DFT results

a (11-22)-oriented trigonal CaO6SiTe surface in P312 (terminated by O over O) was studied in r2SCAN, where its O surface-atom displacement along the outward normal, referenced to the slab center equals -0.16 Å.